Computed values

At the r²SCAN level, a Be substitutional on Al (Be(Al)) in α-Al2O3 (R-3c) (C3-symmetric defect with net charge +2) (remark: the ground state's spin is unsure) shows a mean Be–O distance (defect Be to 3 O neighbours) of 1.582 Å and a net spin magnetic moment of 3 μB.